| Formula | Space group | Functional | Remark | Mixing enthalpy with respect to P6̄m2 RhCo₃ and P6̄m2 RhRu₃ [meV atom⁻¹] |
|---|---|---|---|---|
| Ru₅Co₄Rh₃ | C2 | DFT-PBE | doubtful: it includes the strain energy of another functional's geometry | 65.16 |
| Ru₇Co₂Rh₃ | P6̄2m | DFT-PBE | doubtful: it includes the strain energy of another functional's geometry | 56.17 |